Pt$_{3}$Ge$_{2}$ (Pnma, orthorhombic) was studied in r2SCAN, where its formation energy equals -0.44 eV per atom. Within r2SCAN, Nd$_{3}$SbO$_{7}$ (Cmcm, orthorhombic) is found to have a formation energy of -3.10 eV per atom. Al4SnBi2Te (I-42m) was studied in r²SCAN+rVV10, where its formation energy equals -0.06 eV per atom. Within r²SCAN+U, Ca$_{2}$VO$_{4}$ (I4/mmm, tetragonal) is found to have a formation energy of -3.02 eV per atom.